PET-MAD-S 1.6 (machine-learned potential) predicts that ordered WGe0.6Si1.4 (Fmm2) (+2% uniaxial strain along [100]) has an E(ε) − E(0) of 6.705 meV/atom and a longitudinal stress in uniaxial tension (+) or compression (−) of 7.745 GPa. GFN1-xTB (tight binding) gives Ti4VCN4 (Immm) (-1.5% biaxial strain in the (001) plane, other dimensions held) an E(ε) − E(0) of 6.621 meV/atom and an avg. in-plane stress (+ = tension) of -9.547 GPa. DFT-PBE predicts that chalcopyrite copper gallium selenide (+1.5% biaxial strain in the (001) plane, other dimensions held) has an E(ε) − E(0) of 4.000 meV/atom and an avg. in-plane stress (+ = tension) of 1.836 GPa. PET-OMAD-S (machine-learned potential) predicts that ZrVTa2Ti2C6 (P3m1) (-3% biaxial strain in the (0001) plane, other dimensions held) has an E(ε) − E(0) of 40.29 meV/atom and an avg. in-plane stress (+ = tension) of -21.89 GPa. MACE-MPA-0 (machine-learned potential) gives SnSi5C6 (P3m1) (-2.4% biaxial strain in the (0001) plane) an E(ε) − E(0) of 21.11 meV/atom and an avg. in-plane stress (+ = tension) of -12.67 GPa. DFT-PBE gives Si2GeO6 (C222) (-1.6% biaxial strain in the (001) plane) an E(ε) − E(0) of 2.969 meV/atom and an avg. in-plane stress (+ = tension) of -1.878 GPa. GFN1-xTB (tight binding) gives Sn2Ge5Si (P3m1) (-2.4% biaxial strain in the (0001) plane) an E(ε) − E(0) of 11.02 meV/atom and an avg. in-plane stress (+ = tension) of -2.840 GPa. DFT-PBEsol gives ScCdInO4 (R3m) (-3% biaxial strain in the (11-20) plane, other dimensions held) an E(ε) − E(0) of 26.92 meV/atom and an avg. in-plane stress (+ = tension) of -10.76 GPa. Tersoff (force field) predicts that ordered Si0.5Ge0.5 (P3m1) (-1% biaxial strain in the (10-10) plane) has an E(ε) − E(0) of 2.496 meV/atom and an avg. in-plane stress (+ = tension) of -1.903 GPa. rigid-ion Morse (force field) gives ordered BaZr0.5Ti0.5O3 (Amm2) (-3% biaxial strain in the (001) plane) (remark: doubtful) an E(ε) − E(0) of 28.19 meV/atom and an avg. in-plane stress (+ = tension) of -11.35 GPa. DFT (r2SCAN) gives ordered Sn0.5Ge0.5Se0.5Te0.5 (Pmm2) (+1.5% biaxial strain in the (001) plane) an E(ε) − E(0) of 3.488 meV/atom and an avg. in-plane stress (+ = tension) of 1.336 GPa. DFT (r2SCAN) predicts that ordered PtGe0.25Si0.75 (Pmc21) (-1% uniaxial strain along [010]) has an E(ε) − E(0) of 1.036 meV/atom and a longitudinal stress in uniaxial tension (+) or compression (−) of -1.887 GPa. DFT (LDA) gives In5GaN6 (P31m) (+1% uniaxial strain along [1-100]) an E(ε) − E(0) of 0.729 meV/atom and a longitudinal stress in uniaxial tension (+) or compression (−) of 1.729 GPa. DFT-PBEsol gives Sn7Si5 (P3m1) (+2.4% uniaxial strain along [11-20], other dimensions held) an E(ε) − E(0) of 3.962 meV/atom and a longitudinal stress in uniaxial tension (+) or compression (−) of 1.817 GPa. PET-OMAD-S (machine-learned potential) gives Ni3Sb (P63/mmc) (+0.5% biaxial strain in the (0001) plane) an E(ε) − E(0) of 0.527 meV/atom and an avg. in-plane stress (+ = tension) of 1.338 GPa. MACE-MPA-0+D3(BJ) (machine-learned potential) predicts that Li2AgCl3 (Immm) (+0.8% biaxial strain in the (100) plane) has an E(ε) − E(0) of 0.515 meV/atom and an avg. in-plane stress (+ = tension) of 0.564 GPa. DFT-PBE predicts that tetragonal CsAuI3 (I4/mmm) (+1.2% biaxial strain in the (100) plane) has an E(ε) − E(0) of 0.490 meV/atom and an avg. in-plane stress (+ = tension) of 0.151 GPa. DFT-PBEsol gives a sheet of GeSe (-3% biaxial strain in its plane) an E(ε) − E(0) of 19.29 meV/atom and an average in-plane stress (tensile positive) of -2.690 N/m. DFT-PBEsol gives InSbOF5 (C2/m) (+2.25% shear strain between [001] and [010]) an E(ε) − E(0) of 0.272 meV/atom and a shear stress σ_s of 0.253 GPa. PET-OMat-S (machine-learned potential) gives zincblende cadmium(II) selenide (F-43m) (+0.75% biaxial strain in the (111) plane) an E(ε) − E(0) of 0.864 meV/atom and an avg. in-plane stress (+ = tension) of 0.601 GPa. GFN1-xTB (tight binding) predicts that Pb2SeTe (P4mm) (+1% uniaxial strain along [001], other dimensions held) has an E(ε) − E(0) of 0.461 meV/atom and a longitudinal stress in uniaxial tension (+) or compression (−) of 0.496 GPa. PET-OMat-S (machine-learned potential) gives gallium(III) phosphide (GaP) (-3% biaxial strain in the (001) plane, other dimensions held) an E(ε) − E(0) of 21.94 meV/atom and an avg. in-plane stress (+ = tension) of -5.991 GPa. PET-OMat-S (machine-learned potential) predicts that zincospiroffite (Zn2Te3O8) (+3% biaxial strain in the (001) plane) has an E(ε) − E(0) of 7.524 meV/atom and an avg. in-plane stress (+ = tension) of 2.428 GPa. DFT-PBE predicts that Li2CaGeO4 (I-42m) (-0.5% biaxial strain in the (001) plane) has an E(ε) − E(0) of 0.298 meV/atom and an avg. in-plane stress (+ = tension) of -0.688 GPa. MACE-MPA-0 (machine-learned potential) predicts that TaMo (Cmmm) (-0.8% biaxial strain in the (001) plane) has an E(ε) − E(0) of 2.322 meV/atom and an avg. in-plane stress (+ = tension) of -2.823 GPa. EAM (force field) gives AgNi2Al (P3m1) (-3.6% biaxial strain in the (10-10) plane) an E(ε) − E(0) of 19.58 meV/atom and an avg. in-plane stress (+ = tension) of -6.255 GPa. PET-OMat-S+D3(BJ) (machine-learned potential) predicts that Na2CoGaO4 (C2/m) (+2.4% uniaxial strain along [010]) has an E(ε) − E(0) of 4.205 meV/atom and a longitudinal stress in uniaxial tension (+) or compression (−) of 5.751 GPa. rigid-ion Morse (force field) gives MnZrO3 (R-3) (+1.6% uniaxial strain along [1-100], other dimensions held) an E(ε) − E(0) of 2.576 meV/atom and a longitudinal stress in uniaxial tension (+) or compression (−) of 4.026 GPa. MACE-MPA-0 (machine-learned potential) gives ordered Hg0.5Zn0.5Se0.5Te0.5 (R3m) (-1% uniaxial strain along [0001]) an E(ε) − E(0) of 0.567 meV/atom and a longitudinal stress in uniaxial tension (+) or compression (−) of -0.595 GPa. DFT (LDA) gives antifluorite Na2S (Fm-3m) (+1.6% biaxial strain in the (001) plane, other dimensions held) an E(ε) − E(0) of 2.668 meV/atom and an avg. in-plane stress (+ = tension) of 1.199 GPa. PET-OMat-S (machine-learned potential) predicts that an ultrathin sheet of ordered Mo0.25W0.75S0.5Se1.5 (+1.5% biaxial strain in its plane) has an E(ε) − E(0) of 6.011 meV/atom and an average in-plane stress (tensile positive) of 2.010 N/m. DFT-PBEsol gives an ultrathin sheet of ordered In0.5Ga0.5S0.5Se0.5 (+1.5% biaxial strain in its plane) an E(ε) − E(0) of 3.182 meV/atom and an average in-plane stress (tensile positive) of 1.167 N/m.